Relaxed structures from a DFT study of a Si dangling bond (backed by three C) near the interface of Al2O3 on 4H-SiC(0001)

They can include metastable forms and reference structures, such as a clean host or a free molecule. Learned potentials proposed many of the starting structures, and made any amorphous part.

A reaction's end (Al50C75H5O81Si75, charge -1), relaxed in r2SCAN:
286
Lattice="11.0974 0 0 -0.4268 11.0892 0 0.2194 0.2714 24.2736" pbc="T T T"
C 8.166 0.785 0.115
C 10.313 3.069 0.221
C 7.299 3.734 0.212
C 4.268 4.426 0.175
C 6.471 6.642 0.223
C 0.424 8.192 0.203
C 5.573 9.616 0.175
C 0.045 0.078 0.289
C 5.162 1.506 0.31
C 3.418 7.5 0.278
C 8.663 8.899 0.26
C 2.576 10.464 0.279
C 2.201 2.324 0.374
C 1.28 5.224 0.379
C 9.445 5.966 0.426
Si 6.472 0.255 0.799
Si 8.591 2.51 0.792
Si 5.594 3.259 0.845
Si 4.726 6.176 0.77
Si 6.877 8.387 0.792
Si 0.445 1.829 0.883
Si 7.716 5.436 0.907
Si 1.691 7.003 0.87
Si 3.91 9.194 0.9
Si 0.86 9.883 0.879
Si 8.986 10.67 0.851
Si 3.479 1.061 0.98
Si 2.624 4.043 1.004
Si 9.901 7.686 0.988
Si 10.692 4.729 1.056
C 6.456 0.29 2.718
C 8.582 2.515 2.723
C 4.72 6.212 2.71
C 6.89 8.427 2.711
C 9.007 10.658 2.746
C 3.46 1.05 2.822
C 0.476 1.797 2.775
C 5.587 3.261 2.752
C 2.604 4.016 2.849
C 7.717 5.46 2.792
C 1.737 6.956 2.777
C 9.868 7.695 2.84
C 3.876 9.192 2.772
C 0.901 9.913 2.769
C 10.704 4.732 2.885
Si 1.741 0.549 3.411
Si 9.849 1.295 3.388
Si 6.875 2.023 3.372
Si 3.898 2.783 3.444
Si 8.984 4.227 3.441
Si 6.003 4.986 3.4
Si 3.032 5.748 3.43
Si 8.145 7.194 3.41
Si 5.17 7.934 3.364
Si 2.173 8.68 3.414
Si 10.284 9.432 3.414
Si 7.299 10.154 3.373
Si 4.332 10.898 3.407
Si 0.898 3.505 3.468
Si 0.048 6.469 3.469
C 1.744 0.55 5.29
C 9.844 1.297 5.279
C 6.862 2.031 5.284
C 3.886 2.773 5.326
C 0.9 3.507 5.341
C 8.998 4.243 5.326
C 6.005 4.99 5.299
C 3.029 5.732 5.325
C 0.046 6.468 5.343
C 8.142 7.204 5.298
C 5.161 7.934 5.273
C 2.174 8.677 5.305
C 10.282 9.434 5.296
C 7.291 10.157 5.269
C 4.318 10.893 5.285
Si 6.443 0.302 5.917
Si 3.462 1.032 5.912
Si 0.454 1.776 5.919
Si 8.563 2.522 5.936
Si 7.716 5.481 5.938
Si 9.85 7.706 5.931
Si 6.861 8.438 5.918
Si 3.887 9.168 5.925
Si 0.895 9.915 5.923
Si 8.992 10.66 5.911
Si 5.59 3.272 5.951
Si 2.607 4.005 5.977
Si 10.714 4.741 5.969
Si 4.734 6.218 5.953
Si 1.751 6.956 5.972
C 6.432 0.305 7.799
C 3.466 1.02 7.773
C 0.444 1.769 7.778
C 8.557 2.53 7.822
C 5.585 3.283 7.846
C 7.727 5.49 7.816
C 4.732 6.215 7.844
C 9.848 7.712 7.8
C 6.856 8.444 7.797
C 3.882 9.168 7.813
C 0.895 9.913 7.793
C 8.983 10.662 7.787
C 2.6 3.982 7.873
C 10.721 4.745 7.851
C 1.749 6.948 7.856
Si 8.128 0.799 8.438
Si 5.157 1.546 8.439
Si 2.164 2.211 8.393
Si 10.276 3.011 8.443
Si 0.455 8.198 8.446
Si 8.56 8.94 8.435
Si 2.6 10.4 8.441
Si 10.698 11.134 8.415
Si 7.293 3.786 8.485
Si 4.291 4.5 8.545
Si 1.339 5.219 8.548
Si 9.434 5.994 8.461
Si 6.451 6.719 8.46
Si 3.458 7.45 8.486
Si 5.583 9.671 8.46
C 2.138 2.07 10.238
C 8.112 0.807 10.33
C 5.156 1.567 10.31
C 10.273 3.016 10.322
C 9.457 6.024 10.329
C 6.492 6.75 10.323
C 0.441 8.242 10.313
C 8.556 8.963 10.309
C 2.601 10.395 10.335
C 10.681 11.128 10.284
H 2.358 3.104 10.438
C 7.305 3.814 10.406
C 3.456 7.459 10.38
C 5.577 9.681 10.363
C 4.333 4.555 10.465
C 1.335 5.271 10.462
Si 0.439 1.745 10.888
Si 8.556 2.527 10.905
Si 8.981 10.672 10.9
Si 6.405 0.319 10.98
Si 3.481 1.011 10.959
Si 5.588 3.284 10.988
Si 10.705 4.761 10.973
Si 7.781 5.574 11.042
Si 4.819 6.291 11.006
Si 1.697 7.044 11.003
Si 9.848 7.757 10.957
Si 6.873 8.456 10.992
Si 3.872 9.169 10.96
Si 0.878 9.941 10.951
Si 2.771 4.649 11.62
H 0.462 1.682 12.358
O 10.538 4.689 12.549
H 4.954 6.378 12.478
O 9.076 10.761 12.539
O 6.253 0.357 12.623
O 3.677 0.961 12.624
O 8.457 2.438 12.573
O 5.587 3.115 12.649
O 2.632 3.307 12.573
O 1.573 7.275 12.599
O 9.732 7.951 12.611
O 6.912 8.347 12.595
O 3.78 9.252 12.614
O 0.852 9.894 12.611
O 7.967 5.762 12.672
Al 8.104 7.462 13.546
Al 4.327 10.788 13.492
Al 3.913 2.661 13.587
Al 9.564 1.076 13.75
Al 6.896 2.322 13.734
Al 9.362 4.082 13.682
Al 2.039 8.603 13.651
Al 10.144 9.496 13.672
Al 2.689 5.449 13.936
O 10.354 2.631 14.146
O 10.432 11.159 14.468
O 7.969 1.036 14.622
O 5.111 1.794 14.645
O 7.733 3.76 14.588
O 8.694 8.934 14.621
O 2.765 10.128 14.622
O 3.944 4.291 14.706
O 2.914 7.109 14.696
O 0.5 8.896 14.77
Al 1.078 10.994 14.822
O 2.08 1.628 14.859
O 1.318 4.548 14.943
Al 0.773 2.796 15.008
O 9.767 5.215 15.066
O 5.224 10.355 15.135
O 7.637 6.834 15.242
Al 7.948 5.14 15.709
Al 6.703 11.16 15.777
Al 0.175 5.486 15.926
Al 3.86 9.579 16.062
Al 8.16 8.39 16.22
Al 4.74 1.356 16.288
Al 4.433 4.368 16.389
Al 2.84 7.157 16.455
O 11.019 2.405 16.624
O 0.969 6.912 16.557
Al 0.386 8.643 16.583
O 0.618 10.671 16.62
O 6.217 4.371 16.747
O 4.545 7.97 16.828
O 6.407 1.367 16.902
O 2.332 8.868 16.867
O 7.391 10.016 16.918
O 4.05 2.762 17.146
O 9.719 8.474 17.144
O 3.522 11.075 17.052
O 3.241 5.521 17.238
O 8.853 5.04 17.32
Al 0.264 0.938 17.527
O 0.341 4.736 17.616
Al 6.869 2.947 17.667
Al 10.052 3.57 17.715
O 7.304 7.444 17.726
Al 1.948 10.438 17.85
O 8.548 2.598 18.044
Al 5.637 7.764 18.204
O 1.865 1.101 18.372
Al 1.877 5.169 18.398
Al 8.644 6.455 18.355
O 9.695 11.238 18.541
Al 3.281 2.125 18.596
O 0.589 9.056 18.623
Al 7.125 10.31 18.687
O 5.552 9.469 18.895
Al 9.909 9.063 18.961
O 10.621 2.654 19.236
O 2.374 3.566 19.206
O 6.184 3.449 19.347
Al 9.168 1.467 19.379
O 9.821 7.23 19.412
O 2.69 10.008 19.371
O 4.608 1.186 19.48
O 5.365 6.444 19.516
O 7.379 0.813 19.556
O 8.205 9.309 19.613
O 1.697 6.432 19.674
Al 4.311 10.465 19.664
O 8.139 5.498 19.773
Al 1.79 8.414 19.825
Al 6.48 5.102 19.94
Al 1.004 2.845 20.11
Al 5.941 2.036 20.44
O 3.393 8.123 20.594
Al 9.434 6.281 20.918
O 1.518 1.371 21.033
O 10.218 9.692 20.963
Al 4.433 6.883 21.056
O 9.623 1.159 21.191
O 0.681 4.181 21.194
Al 1.507 5.813 21.424
Al 8.524 9.183 21.407
O 4.522 10.323 21.432
Al 11.159 0.262 21.481
O 1.377 9.066 21.52
O 4.427 2.558 21.599
O 3.423 5.467 21.6
O 11.02 6.838 21.73
O 8.283 7.392 21.708
O 7.21 2.336 21.791
O 6.445 5.14 21.781
O 5.733 7.875 21.852
O 9.249 4.687 22.02
Al 3.033 9.326 22.031
O 7.274 10.357 21.965
Al 2.987 1.442 22.118
Al 8.268 0.941 22.374
Al 7.657 3.953 22.521
Al -0.006 8.521 22.522
Al 5.758 9.595 22.485
Al 3.94 4.061 22.616
Al 6.886 6.78 22.569
Al 10.844 4.204 22.738
O 2.755 10.958 23.024
O 0.386 0.356 23.136
O 3.52 8.036 23.121
O 9.362 9.141 23.119
O 2.602 2.816 23.171
O 1.228 5.258 23.221
H 5.357 1.774 23.49
H 9.715 6.283 23.613

A reaction's end (Al50C75H5O81Si75, charge -1), relaxed in r2SCAN:
286
Lattice="11.0974 0 0 -0.4268 11.0892 0 0.2194 0.2714 24.2736" pbc="T T T"
C 8.177 0.787 0.108
C 10.327 3.07 0.217
C 7.314 3.736 0.203
C 4.282 4.426 0.172
C 6.483 6.645 0.218
C 0.435 8.193 0.211
C 5.584 9.618 0.171
C 0.056 0.082 0.284
C 5.173 1.506 0.308
C 3.431 7.505 0.275
C 8.677 8.903 0.255
C 2.586 10.466 0.27
C 2.213 2.325 0.372
C 1.295 5.226 0.385
C 9.459 5.968 0.423
Si 6.485 0.256 0.791
Si 8.606 2.51 0.779
Si 5.608 3.26 0.834
Si 4.739 6.178 0.759
Si 6.89 8.391 0.78
Si 8.998 10.675 0.844
Si 0.458 1.83 0.878
Si 7.729 5.438 0.894
Si 1.704 7.007 0.865
Si 3.922 9.2 0.892
Si 0.871 9.887 0.873
Si 3.49 1.062 0.973
Si 2.639 4.044 0.999
Si 10.704 4.73 1.048
Si 9.912 7.689 0.985
C 6.469 0.291 2.715
C 8.6 2.515 2.717
C 5.603 3.262 2.743
C 4.735 6.219 2.7
C 6.906 8.433 2.704
C 9.023 10.663 2.746
C 3.473 1.052 2.819
C 0.491 1.799 2.774
C 2.619 4.018 2.845
C 7.731 5.465 2.781
C 1.751 6.963 2.772
C 9.879 7.7 2.838
C 3.889 9.201 2.768
C 0.913 9.921 2.768
C 10.716 4.735 2.879
Si 5.185 7.944 3.349
Si 1.756 0.554 3.412
Si 9.869 1.299 3.388
Si 6.893 2.022 3.357
Si 3.914 2.783 3.43
Si 8.995 4.229 3.426
Si 6.017 4.99 3.381
Si 3.046 5.754 3.41
Si 8.158 7.198 3.401
Si 2.186 8.688 3.404
Si 10.298 9.437 3.41
Si 7.316 10.158 3.368
Si 4.344 10.906 3.405
Si 0.91 3.506 3.456
Si 0.06 6.473 3.456
C 1.761 0.556 5.301
C 9.872 1.302 5.29
C 6.885 2.029 5.267
C 3.903 2.777 5.312
C 0.912 3.51 5.331
C 9.006 4.244 5.312
C 6.02 4.995 5.279
C 3.044 5.742 5.302
C 0.057 6.471 5.331
C 8.157 7.209 5.293
C 5.178 7.95 5.258
C 2.189 8.688 5.296
C 10.298 9.438 5.298
C 7.311 10.163 5.269
C 4.328 10.908 5.293
Si 6.461 0.305 5.91
Si 3.471 1.049 5.926
Si 0.483 1.784 5.937
Si 8.581 2.522 5.926
Si 5.616 3.269 5.914
Si 2.622 4.013 5.936
Si 10.719 4.742 5.942
Si 7.728 5.485 5.92
Si 4.752 6.233 5.915
Si 1.765 6.966 5.94
Si 9.865 7.71 5.924
Si 6.878 8.444 5.91
Si 3.9 9.18 5.915
Si 0.909 9.919 5.926
Si 9.013 10.665 5.915
C 6.45 0.305 7.795
C 3.468 1.052 7.808
C 0.489 1.786 7.82
C 8.578 2.526 7.814
C 5.619 3.275 7.797
C 2.621 4.014 7.819
C 10.719 4.742 7.821
C 7.737 5.493 7.801
C 4.752 6.236 7.798
C 1.761 6.961 7.82
C 9.865 7.713 7.799
C 6.873 8.449 7.795
C 3.893 9.183 7.807
C 0.91 9.912 7.806
C 9.01 10.669 7.799
Si 8.144 0.799 8.441
Si 5.181 1.549 8.428
Si 10.289 3.009 8.442
Si 4.34 4.508 8.428
Si 9.44 5.993 8.444
Si 6.461 6.723 8.444
Si 3.468 7.459 8.45
Si 0.474 8.188 8.448
Si 8.579 8.941 8.435
Si 2.611 10.418 8.447
Si 10.728 11.142 8.434
Si 2.202 2.29 8.458
Si 7.316 3.784 8.46
Si 1.329 5.237 8.456
Si 5.598 9.674 8.456
C 8.122 0.795 10.336
C 5.179 1.561 10.297
C 10.279 2.995 10.321
C 4.348 4.509 10.306
C 9.452 6.008 10.313
C 6.467 6.727 10.318
C 3.455 7.453 10.345
C 0.475 8.177 10.338
C 8.572 8.95 10.31
C 2.604 10.424 10.34
C 10.732 11.131 10.314
C 2.215 2.307 10.374
C 7.324 3.804 10.377
C 1.32 5.229 10.352
C 5.582 9.671 10.361
Si 0.49 1.774 10.91
Si 8.563 2.514 10.914
Si 5.616 3.278 10.931
Si 2.645 4.06 10.936
Si 10.685 4.737 10.948
Si 4.774 6.236 10.936
Si 9 10.667 10.902
Si 6.406 0.308 10.989
Si 3.492 1.058 10.967
Si 7.772 5.56 11.028
Si 1.746 6.941 10.966
Si 9.851 7.729 10.957
Si 6.869 8.44 10.993
Si 3.873 9.174 10.956
Si 0.904 9.893 10.957
H 0.526 1.7 12.38
H 4.774 6.225 12.421
O 10.553 4.671 12.53
O 9.072 10.731 12.535
O 6.191 0.354 12.621
O 3.631 1.056 12.618
O 8.462 2.44 12.577
O 5.592 3.211 12.598
O 2.862 4.243 12.571
O 7.929 5.761 12.645
O 1.816 6.923 12.626
O 9.729 7.892 12.609
O 6.894 8.324 12.593
O 3.747 9.253 12.611
O 0.878 9.69 12.598
Al 4.228 10.838 13.473
Al 3.97 3.033 13.627
Al 8.06 7.404 13.554
Al 9.438 4.018 13.72
Al 2.04 8.506 13.662
Al 10.104 9.401 13.679
Al 9.572 1.027 13.774
Al 6.884 2.366 13.76
Al 2.57 5.485 13.944
H 2.451 2.584 14.131
O 10.447 2.558 14.112
O 10.383 11.027 14.473
O 7.959 1.029 14.608
O 5.135 2.005 14.647
O 7.775 3.751 14.59
O 8.664 8.864 14.622
O 2.698 10.108 14.634
O 4.013 4.558 14.74
O 2.883 7.141 14.723
O 0.479 8.8 14.79
O 1.304 4.582 14.988
Al 0.954 10.76 15.018
Al 0.858 2.77 15.055
O 9.78 5.206 15.052
O 7.59 6.791 15.239
O 5.116 10.519 15.158
O 1.601 1.302 15.681
Al 7.966 5.123 15.731
Al 6.687 11.189 15.789
Al 0.14 5.442 16.017
Al 3.806 9.617 16.102
Al 4.734 1.35 16.235
Al 8.11 8.347 16.227
Al 4.466 4.419 16.425
Al 2.855 7.159 16.486
O 10.837 2.566 16.645
O 0.988 6.868 16.593
Al 0.343 8.535 16.663
O 0.45 10.393 16.746
O 6.252 4.381 16.764
O 4.561 8.006 16.8
O 6.391 1.371 16.904
O 2.337 8.847 16.926
O 7.366 10.005 16.891
O 4.048 2.776 17.104
O 3.458 11.109 17.08
Al 0.331 0.993 17.24
O 9.662 8.308 17.191
O 8.908 5.125 17.32
O 3.273 5.549 17.295
Al 6.832 2.942 17.697
O 0.347 4.765 17.716
O 7.273 7.455 17.727
Al 10.006 3.637 17.816
Al 1.854 10.398 17.924
O 8.497 2.666 18.098
Al 5.62 7.785 18.205
Al 8.696 6.558 18.34
O 10.144 0.232 18.44
O 1.796 1.077 18.36
Al 1.905 5.16 18.441
Al 3.249 2.075 18.522
O 0.589 8.965 18.688
Al 7.121 10.333 18.675
O 5.541 9.491 18.887
Al 9.925 9.091 19.014
O 2.385 3.531 19.186
Al 9.196 1.486 19.344
O 10.544 2.76 19.344
O 6.15 3.469 19.36
O 2.658 10.022 19.426
O 7.364 0.825 19.55
O 4.588 1.196 19.469
O 5.367 6.456 19.51
O 9.829 7.273 19.483
O 8.21 9.346 19.607
O 8.155 5.542 19.746
O 1.729 6.421 19.719
Al 4.294 10.482 19.657
Al 6.503 5.123 19.918
Al 1.8 8.371 19.867
Al 0.999 2.831 20.085
Al 5.93 2.041 20.433
O 3.424 8.134 20.593
Al 9.435 6.278 20.928
O 1.52 1.365 21.029
O 10.231 9.702 20.952
Al 4.449 6.88 21.051
O 9.62 1.134 21.183
O 0.741 4.161 21.214
Al 1.528 5.797 21.448
Al 8.535 9.191 21.405
O 4.532 10.336 21.428
Al 11.163 0.272 21.476
O 4.437 2.551 21.608
O 3.447 5.471 21.616
O 1.389 9.024 21.551
O 8.297 7.402 21.727
O 7.208 2.337 21.79
O 6.468 5.149 21.77
O 11.027 6.812 21.762
O 5.743 7.876 21.851
O 9.264 4.678 22.014
Al 3.047 9.337 22.023
O 7.281 10.351 21.971
Al 2.989 1.445 22.102
Al 8.268 0.941 22.354
Al 7.668 3.951 22.505
Al 0.004 8.496 22.535
Al 5.762 9.595 22.476
Al 3.954 4.053 22.611
Al 6.896 6.782 22.564
Al 10.864 4.192 22.724
O 2.761 10.963 23.02
O 0.4 0.371 23.134
O 3.542 8.056 23.124
O 9.385 9.152 23.118
O 2.615 2.811 23.174
O 1.25 5.248 23.235
H 5.365 1.771 23.488
H 9.735 6.284 23.609

A reaction's end (Al50C75H5O81Si75, charge -1), relaxed in r2SCAN:
286
Lattice="11.0974 0 0 -0.4268 11.0892 0 0.2194 0.2714 24.2736" pbc="T T T"
C 8.19 0.768 0.145
C 10.345 3.086 0.227
C 7.32 3.712 0.24
C 4.289 4.419 0.166
C 6.496 6.639 0.197
C 0.468 8.197 0.171
C 5.607 9.59 0.237
C 0.044 0.101 0.307
C 5.188 1.478 0.3
C 2.233 2.297 0.347
C 3.478 7.501 0.294
C 8.691 8.894 0.282
C 2.651 10.331 0.258
C 1.312 5.229 0.4
C 9.473 5.964 0.437
Si 6.5 0.233 0.799
Si 8.625 2.493 0.788
Si 5.605 3.23 0.826
Si 4.757 6.169 0.753
Si 6.906 8.38 0.801
Si 0.934 9.902 0.827
Si 3.486 0.946 0.87
Si 0.473 1.835 0.875
Si 7.738 5.428 0.884
Si 1.739 7.008 0.853
Si 9.013 10.665 0.888
Si 2.652 4.016 0.986
Si 9.94 7.688 0.97
Si 3.931 9.191 0.961
Si 10.721 4.728 1.061
C 6.475 0.276 2.74
C 8.613 2.501 2.739
C 5.606 3.243 2.748
C 4.751 6.2 2.712
C 6.918 8.408 2.738
C 3.476 1.026 2.781
C 0.5 1.791 2.789
C 2.626 4.002 2.845
C 7.74 5.452 2.788
C 1.768 6.96 2.779
C 9.9 7.689 2.843
C 3.916 9.169 2.838
C 0.904 9.911 2.766
C 9.018 10.643 2.792
C 10.729 4.727 2.899
Si 1.768 0.537 3.393
Si 9.879 1.282 3.394
Si 6.899 2.006 3.356
Si 3.915 2.749 3.404
Si 9.005 4.217 3.426
Si 6.025 4.97 3.377
Si 3.059 5.739 3.401
Si 8.176 7.182 3.401
Si 5.199 7.92 3.373
Si 2.193 8.687 3.408
Si 10.309 9.425 3.414
Si 7.316 10.139 3.385
Si 4.344 10.893 3.404
Si 0.92 3.491 3.458
Si 0.077 6.465 3.454
C 1.766 0.539 5.311
C 9.877 1.285 5.313
C 6.89 2.015 5.281
C 3.907 2.758 5.31
C 9.014 4.231 5.325
C 6.029 4.978 5.292
C 3.053 5.727 5.31
C 0.068 6.458 5.343
C 8.17 7.191 5.309
C 5.189 7.925 5.292
C 2.188 8.677 5.323
C 10.304 9.421 5.322
C 7.314 10.144 5.302
C 4.331 10.895 5.307
C 0.918 3.492 5.35
Si 6.462 0.291 5.909
Si 3.477 1.034 5.917
Si 0.488 1.763 5.935
Si 8.584 2.51 5.923
Si 5.618 3.253 5.911
Si 2.632 3.997 5.928
Si 10.727 4.729 5.942
Si 7.735 5.469 5.923
Si 4.76 6.211 5.925
Si 1.774 6.95 5.942
Si 9.875 7.692 5.927
Si 6.887 8.42 5.921
Si 3.908 9.164 5.915
Si 0.911 9.908 5.934
Si 9.02 10.648 5.919
C 6.451 0.289 7.803
C 3.474 1.037 7.811
C 8.577 2.514 7.824
C 5.618 3.262 7.812
C 2.627 3.996 7.825
C 10.725 4.73 7.835
C 7.742 5.478 7.819
C 4.756 6.213 7.824
C 1.77 6.941 7.837
C 9.872 7.696 7.816
C 6.88 8.425 7.818
C 3.9 9.165 7.821
C 9.015 10.651 7.836
C 0.486 1.762 7.854
C 0.909 9.903 7.854
Si 8.136 0.79 8.432
Si 5.184 1.536 8.425
Si 2.213 2.273 8.442
Si 10.283 3.004 8.438
Si 4.338 4.489 8.447
Si 8.581 8.912 8.441
Si 2.632 10.406 8.448
Si 10.72 11.125 8.428
Si 7.314 3.772 8.466
Si 1.339 5.215 8.463
Si 9.444 5.979 8.454
Si 6.465 6.699 8.462
Si 3.477 7.441 8.46
Si 0.48 8.157 8.455
Si 5.606 9.655 8.459
C 8.103 0.792 10.326
C 5.178 1.552 10.3
C 10.267 2.996 10.322
C 4.339 4.487 10.348
C 9.457 6.004 10.334
C 8.572 8.916 10.325
C 2.23 2.29 10.351
C 7.323 3.793 10.394
C 1.333 5.196 10.375
C 6.469 6.696 10.353
C 3.466 7.439 10.366
C 0.489 8.139 10.351
C 5.602 9.653 10.37
C 2.647 10.415 10.351
C 10.763 11.121 10.417
Si 0.52 1.866 10.9
Si 8.553 2.504 10.922
Si 8.862 10.62 10.919
Si 6.389 0.299 10.987
Si 3.501 1.058 10.966
Si 5.619 3.262 10.954
Si 2.644 4.012 10.963
Si 10.688 4.738 10.961
Si 4.77 6.213 10.963
Si 1.768 6.902 10.984
Si 9.863 7.716 10.995
Si 6.864 8.405 11.013
Si 3.908 9.156 10.976
Si 1.008 9.805 10.954
Si 7.786 5.541 11.057
H 10.595 11.099 11.517
H 0.53 1.782 12.374
O 10.559 4.657 12.54
H 4.74 6.186 12.454
O 9.024 10.749 12.539
O 6.189 0.369 12.617
O 3.619 1.135 12.632
O 8.43 2.407 12.573
O 5.581 3.174 12.622
O 2.766 4.012 12.639
O 1.839 6.861 12.643
O 9.742 7.907 12.643
O 6.909 8.295 12.61
O 3.799 9.259 12.618
O 0.948 9.653 12.586
O 7.99 5.72 12.685
Al 4.27 10.83 13.516
Al 3.951 2.865 13.606
Al 8.073 7.428 13.616
Al 9.343 4.127 13.704
Al 2.022 8.481 13.713
Al 9.544 1.055 13.785
Al 6.881 2.337 13.767
Al 10.158 9.376 13.786
Al 2.561 5.434 13.956
O 10.321 2.626 14.152
O 10.52 11.112 14.34
O 7.947 1.019 14.629
O 5.084 1.888 14.645
O 7.716 3.769 14.574
O 2.717 10.16 14.585
O 2.903 7.101 14.727
O 8.669 8.893 14.666
O 2.052 1.756 14.812
O 3.91 4.373 14.752
O 0.466 8.704 14.783
O 1.24 4.602 14.941
Al 1.137 11.116 14.866
Al 0.706 2.86 15.069
O 9.73 5.26 15.065
O 5.192 10.405 15.111
O 7.549 6.823 15.27
Al 7.831 5.129 15.754
Al 6.67 11.176 15.825
Al 0.114 5.551 15.969
Al 3.866 9.621 16.084
Al 4.698 1.419 16.302
Al 8.085 8.388 16.312
Al 4.419 4.412 16.45
Al 2.901 7.205 16.498
O 11.009 2.442 16.641
O 1.028 6.895 16.644
Al 0.402 8.621 16.638
O 0.616 10.702 16.575
O 6.212 4.353 16.708
O 4.563 8.048 16.813
O 2.33 8.91 16.834
O 6.355 1.375 16.885
O 7.386 10.044 16.944
O 3.471 11.123 16.997
O 9.71 8.463 17.142
O 4.026 2.804 17.193
O 3.258 5.572 17.247
O 8.769 5.082 17.315
Al 0.269 0.966 17.523
O 0.261 4.769 17.599
Al 6.847 2.921 17.67
Al 9.949 3.623 17.712
O 7.206 7.518 17.813
O 8.52 2.56 17.915
Al 1.944 10.475 17.865
O 1.866 1.122 18.333
Al 1.812 5.284 18.346
Al 8.51 6.452 18.412
Al 5.411 7.824 18.405
O 10.122 0.248 18.493
O 0.616 9.021 18.576
Al 3.225 2.186 18.666
Al 7.169 10.331 18.751
Al 9.961 8.944 18.972
O 5.581 9.596 18.988
O 2.281 3.671 19.121
O 10.433 2.865 19.28
O 6.199 3.385 19.328
Al 9.182 1.491 19.401
O 9.774 7.18 19.406
O 2.617 10.056 19.416
O 4.555 1.162 19.544
O 5.492 6.265 19.498
O 7.391 0.86 19.553
O 1.634 6.49 19.641
O 3.765 7.927 19.604
Al 1.986 8.358 19.721
O 8.35 9.405 19.667
O 8.178 5.392 19.798
Al 4.236 10.415 19.832
Al 6.53 4.983 20.008
Al 0.832 3.18 20.053
Al 5.964 1.995 20.439
Al 4.414 6.894 20.84
O 1.299 1.796 20.939
Al 9.389 6.236 20.942
O 9.662 1.017 21.136
O 10.462 9.624 21.096
O 0.618 4.465 21.165
Al 0.33 0.308 21.54
O 4.373 2.674 21.512
Al 1.471 6.088 21.456
Al 8.591 9.209 21.471
O 3.396 5.61 21.593
O 1.756 8.374 21.55
O 4.346 10.269 21.611
O 8.232 7.399 21.664
O 5.668 7.816 21.749
O 7.227 2.28 21.81
O 6.465 5.065 21.823
O 10.874 6.822 21.792
Al 2.825 1.599 21.86
O 7.219 10.287 21.997
O 1.8 11.026 21.97
O 9.224 4.662 22.07
Al 8.352 0.861 22.372
Al 0.055 8.472 22.446
Al 6.84 6.76 22.515
Al 5.647 9.485 22.546
Al 7.668 3.89 22.559
Al 3.908 4.143 22.575
Al 2.801 9.697 22.589
Al 10.865 4.294 22.74
O 11.048 0.546 23.201
O 2.603 2.828 23.15
O 1.258 5.328 23.241
O 3.706 8.224 23.178
O 9.371 9.095 23.153
H 5.397 1.74 23.477
H 9.743 6.293 23.623
